1. ZrCoSi₃ (100) (Cmmm), film 3.8 angstroms in thickness: HSE06 electronic DOS in a window of about ±0.2 eV centered on the Fermi energy 0.137 states/eV per atom, spin polarization around the Fermi energy 19.07 %, largest single-site spin moment (m_max) 1.894 μB
2. Pt₂Au (0001) (P3̄m1), film 20.9 angstroms in thickness: HSE06 electronic DOS in a window of about ±0.2 eV centered on the Fermi energy 0.774 states/eV per atom
3. YPt2Cu2 (I4/mmm): HSE06 electronic DOS in a window of about ±0.2 eV centered on the Fermi energy 0.233 states/eV per atom
4. MgHfBi (P4/nmm): vdW-DF3-opt1 electronic DOS in a window of about ±0.2 eV centered on the Fermi energy 0.324 states/eV per atom
5. CrPd₃Cu₃, (0001) thin film, slab thickness of about 11 Å, indexed in the ordered cell, Cr atoms nearest the surface replaced with V: r²SCAN electronic DOS in a window of about ±0.2 eV centered on the Fermi energy 0.560 states/eV per atom, spin polarization around the Fermi energy 36.91 %, largest single-site spin moment (m_max) 3.460 μB
6. WMoC (P-3m1): LDA electronic DOS in a window of about ±0.2 eV centered on the Fermi energy 0.490 states/eV per atom
7. CV₂ (001) (Pbcn), film 10.0 angstroms in thickness: HSE06 electronic DOS in a window of about ±0.2 eV centered on the Fermi energy 0.264 states/eV per atom
8. RhPt5 (P4/mmm): HSE06 electronic DOS in a window of about ±0.2 eV centered on the Fermi energy 1.316 states/eV per atom
9. Ti4SiC2Sb (P-6m2): optPBE-vdW electronic DOS in a window of about ±0.2 eV centered on the Fermi energy 0.535 states/eV per atom
10. LaPdAuSn2 (P21/m): EV93 electronic DOS in a window of about ±0.2 eV centered on the Fermi energy 0.433 states/eV per atom
11. ScAuIn (P6₃/mmc): HSE06 electronic DOS in a window of about ±0.2 eV centered on the Fermi energy 0.403 states/eV per atom
12. Ta₅WMo₄ (110) (P4/mmm), film 9.0 angstroms in thickness: PBEsol (remark: doubtful) electronic DOS in a window of about ±0.2 eV centered on the Fermi energy 0.765 states/eV per atom
13. SrCuGe (P6₃/mmc): r²SCAN electronic DOS in a window of about ±0.2 eV centered on the Fermi energy 0.743 states/eV per atom
14. TiAg₂Al, (110) thin film, thickness ~8 Å, Ta replacing the outermost Ti atoms: HSE06 electronic DOS in a window of about ±0.2 eV centered on the Fermi energy 0.477 states/eV per atom
15. Ni₅Ga₄Al (110) (P4/mmm), film 4.1 angstroms in thickness: HSEsol electronic DOS in a window of about ±0.2 eV centered on the Fermi energy 0.499 states/eV per atom
16. Mg₃La₄Y (110) (P4/mmm), film 10.9 angstroms in thickness: HSEsol electronic DOS in a window of about ±0.2 eV centered on the Fermi energy 0.916 states/eV per atom
17. V₃WCr (110) (C2/m), film 8.7 angstroms in thickness: r²SCAN electronic DOS in a window of about ±0.2 eV centered on the Fermi energy 1.013 states/eV per atom
18. TiTaMoIr (110) (F4̄3m), film 6.6 angstroms in thickness: r²SCAN+SOC electronic DOS in a window of about ±0.2 eV centered on the Fermi energy 0.799 states/eV per atom
19. RuCoNiAl (100) (I4̄m2), film 7.2 angstroms in thickness: r²SCAN electronic DOS in a window of about ±0.2 eV centered on the Fermi energy 0.617 states/eV per atom, spin polarization around the Fermi energy -20.77 %, largest single-site spin moment (m_max) 1.858 μB
20. Mn₂Ge (P6̄2m): PBEsol electronic DOS in a window of about ±0.2 eV centered on the Fermi energy 0.597 states/eV per atom, spin polarization around the Fermi energy 4.40 %, Voigt–Reuss–Hill shear modulus 62.54 GPa, Hill-averaged Young's modulus 164.3 GPa, elastic stiffness constant C11 232.9 GPa, elastic stiffness constant C12 101.6 GPa
21. TaRh₂ (Cmmm): optB88-vdW electronic DOS in a window of about ±0.2 eV centered on the Fermi energy 0.536 states/eV per atom
22. Y₃CuAl₃Ge₂ (P6̄2m): LDA electronic DOS in a window of about ±0.2 eV centered on the Fermi energy 0.456 states/eV per atom
23. V4Rh (C2/m), (001) surface, 15.7 Å film: r²SCAN electronic DOS in a window of about ±0.2 eV centered on the Fermi energy 0.990 states/eV per atom
24. Ga₅N₂P₃ (Imm2): PBEsol electronic DOS in a window of about ±0.2 eV centered on the Fermi energy 0.009 states/eV per atom, Voigt–Reuss–Hill shear modulus 63.67 GPa, Hill-averaged Young's modulus 159.3 GPa, Poisson's ratio (Hill) 0.251, Vickers hardness (empirical model) 9.614 GPa, aggregate compressional wave velocity VP 6.299 km s⁻¹